First-principles data

crystal & space group & theory & theoretical E_gap [eV] \\
\hline
CI4 & I-42m & HSE06 & 1.84 \\
Rb3TaS4 & Pnma & HSE06 & 3.83 \\
sodium tin trifluoride & R3c & PBEsol & 3.81 \\
scandium carbodiimide & R-3c & HSE06 & 4.67 \\